Compound, Symmetry, Functional, Density of states within about 0.4 eV of the Fermi level [states/eV per atom], Spin polarisation near the Fermi level [%], Largest spin moment on one atom [μB]
rhombohedral SrNi₄O₈, "R3̄m, #166", rMS-RPBEl, 0.445, 23.68, 1.548